Computed values

formula	space group	system	method	remark	result
Zr2Co3Ir	R-3m	(10-11) surface, ending in half a plane of Co over Zr	r2SCAN	-	outer atoms move out from slab middle (Co) -0.14 Å
In<sub>2</sub>AgSbTe<sub>2</sub>	Cmc2<sub>1</sub>	O-for-Sb substitution	HSE06	further charges may be stable	transition level above valence band (+1/-1) 0.25 eV; transition level below conduction band (+1/-1) 0.22 eV
Cu<sub>3</sub>EuPb<sub>2</sub>Sr<sub>2</sub>O<sub>8</sub>	P4/mmm	(100) facet, terminated by Pb<sub>2</sub>Cu<sub>2</sub>O<sub>4</sub> over Sr<sub>2</sub>EuCuO<sub>4</sub> and, on the other side, terminated by Sr<sub>2</sub>EuCuO<sub>4</sub> over Pb<sub>2</sub>Cu<sub>2</sub>O<sub>4</sub>	r2SCAN	-	mean surface energy 0.87 J/m²; mean tensile surface stress averaged over directions 1.5 N/m
yttrium hydroxide sulfate	P2<sub>1</sub>/c	(011) facet, terminated by O (out of SO) over O (out of YO), half a plane of H, Y (out of YO), 2 O, S (out of SO) and 2 O	r2SCAN	-	filled surface states above valence top 0.48 eV; empty surface states below conduction bottom 0.21 eV; tensile surface stress averaged over directions 0.8 N/m
BiSbTe<sub>3</sub>	P2/m	(001) facet, terminated by 2 Te over BiSb	r2SCAN+rVV10	-	cleavage energy 20.0 meV/Å²; tensile surface stress averaged over directions 0.2 N/m
beta-Mg<sub>24</sub>Y<sub>5</sub>	-	(211) facet, terminated by 2 Mg over Y<sub>2</sub>Mg<sub>2</sub> and, on the other side, terminated by Y over 2 Mg	r2SCAN	-	mean surface energy 0.94 J/m²; mean tensile surface stress averaged over directions 0.4 N/m
Ca3Al2As4	C2/c	Si on Al's site	r2SCAN with HSE06 band edges	-	transition level above valence band (+1/0) 1.34 eV; transition level below conduction band (+1/0) 0.39 eV; transition level above valence band (0/-1) 1.41 eV; transition level below conduction band (0/-1) 0.32 eV
zinc-blende GaSb	F-43m	Ga on Sb's site next to a vacancy of Sb	HSE06	Ga_Sb–v_Sb can rearrange into a lower defect	net spin moment (charge -1) 0 μB
HgNa<sub>4</sub>P<sub>2</sub>	R-3m	self-localized electron	r2SCAN+rVV10	no self-trapped carrier was found	trapping energy 0.00 eV
B2 RhAl	Pm-3m	(111) surface, ending in Al over Rh and, on the other side, ending in Rh over Al	r2SCAN	-	mean surface energy 2.46 J/m²; mean tensile surface stress averaged over directions 2.5 N/m
minrecordite (CaZnC<sub>2</sub>O<sub>6</sub>)	-	La-for-Ca substitution	HSE06	-	transition level above valence band (+1/-1) 5.26 eV; transition level below conduction band (+1/-1) 0.92 eV
Fe<sub>4</sub>ScSi<sub>2</sub>	Pnnm	(100) facet, terminated by half a plane of Sc over Fe	r2SCAN	-	surface energy 2.27 J/m²